## Ho2PtZn [#225], (110) slab
RPBE results
ΔE_ads of undissociated N2 at the RPBE level: -0.24 eV

## LaNiIn [#189], (11-21) slab
RPBE results
ΔE_ads of undissociated N2 at the RPBE level: -0.43 eV

## CaAgAl2 [#63], (010) slab
RPBE results
ΔE_ads of undissociated N2 at the RPBE level: -0.18 eV

## CaAuAl2 [#63], (010) slab
RPBE results
ΔE_ads of undissociated N2 at the RPBE level: -0.19 eV

## hexagonal TbPdAl, (11-21) slab
RPBE results
ΔE_ads of undissociated N2 at the RPBE level: -0.38 eV

## W4TcP5 [P-6m2], (10-13) surface
RPBE results
ΔE_ads of undissociated N2 at the RPBE level: -1.01 eV

## TbPdGa2 [#63], (010) slab
RPBE results
ΔE_ads of undissociated N2 at the RPBE level: -0.28 eV

## ZrMoP [P-62m], (11-21) surface
RPBE results
ΔE_ads of undissociated N2 at the RPBE level: -1.33 eV

## LaNiAl [C2/m], (100) surface
RPBE results
ΔE_ads of undissociated N2 at the RPBE level: -0.70 eV

## PrRu2P2 [I4/mmm], (001) surface
RPBE results
ΔE_ads of undissociated N2 at the RPBE level: -0.47 eV

## LaCuPb [P63mc], (10-12) surface
RPBE results
ΔE_ads of undissociated N2 at the RPBE level: -0.29 eV

## ZrIrSn [P-62m], (11-21) surface
RPBE results
ΔE_ads of undissociated N2 at the RPBE level: -0.42 eV